DFT-r2SCAN gives MgRhIr₂O₈ [Immm] a formation energy from the elements of -1.24 eV per atom.

r2SCAN+rVV10 gives HgCd₃Se₄ [P4̄3m] a formation energy from the elements of -0.60 eV per atom.

DFT-r2SCAN gives Ru₈Al₃Ge₄Si₃ [R3̄m] a formation energy from the elements of -0.42 eV per atom.

DFT-r2SCAN predicts that TaV₄W₁₇PbAs [I4mm] has a formation energy from the elements of -0.04 eV per atom.

r2SCANh predicts that Ag₃PbZn₂O₆ [C2/m] has a formation energy from the elements of -0.80 eV per atom.

HSE06+D3 gives Cs6As2Se7 [P-1] a formation energy from the elements of -1.03 eV per atom.

r2SCAN+U predicts that CsNi₁₂AlTi₂O₁₈ [C2/m] has a formation energy from the elements of -1.74 eV per atom.

r2SCANh gives Ca₇AgZn₈O₁₆ [Pm] a formation energy from the elements of -2.18 eV per atom.